r²SCAN+rVV10 predicts that the etch step CH3Cl(g) → CH3 (on 1 O) + Cl (on 1 Al), with the surface's O-Al and O-Al formed, and O-Al parted (CH3Cl breaking its C-Cl bond) on Al2O3 (amorphous, clean surface) (1.11 nm² surface cell) (remark: one patch of a glass that a learned potential made) has a scissile Cl–C bond length in the transition structure of 2.38 Å and a lower-bound value of the transition structure's imaginary frequency of 360 cm⁻¹.